compound & symmetry & theory & result \\
\hline
MgYNaSb$_{2}$ & P3m1 & r²SCAN+rVV10 & total magnetic moment per atom 0.0 μ_B/atom \\
MoLiSe$_{2}$ & P$\bar{1}$ & r2SCAN & DOS effective mass of electrons m$_{de}$ 0.85 m_e; minimum directional electron effective mass 0.52 m_e; effective electron mass m$_{n}$* in the direction of largest mass 1.73 m_e; interband spacing to the next-higher band at the electron band edge 0.69 eV; hole density-of-states effective mass 4.80 m_e; m$_{h}$* along the lightest direction 1.78 m_e \\
PON & Cc & HSE06 & static relative permittivity 6 \\
Li$_{2}$Ca$_{2}$C$_{3}$O$_{9}$ & R32 & r2SCAN & ρ 2.43 g/cm³; energy above the lowest-energy combination of other phases 36 meV/atom; cohesion energy 5.73 eV per atom \\
GeNF & Pca2$_{1}$ & HSE06 & calculated lowest direct bandgap 4.73 eV \\
Pt$_{3}$K$_{2}$Te$_{4}$ & Fmmm & r²SCAN+rVV10 & DOS effective mass of electrons m$_{de}$ 1.13 m_e; minimum directional electron effective mass 0.33 m_e; effective electron mass m$_{n}$* in the direction of largest mass 2.28 m_e; interband spacing to the next-higher band at the electron band edge 0.86 eV; hole density-of-states effective mass 0.56 m_e; m$_{h}$* along the lightest direction 0.28 m_e \\
ReNb$_{3}$ & P4/mmm & PBEsol & ρ(300 K) 5 uOhm cm \\
BiKCs$_{2}$ & P6$_{3}$/mmc & r²SCAN+rVV10 & ρ 4.13 g/cm³; energy above the lowest-energy combination of other phases 11 meV/atom; cohesion energy 1.79 eV per atom \\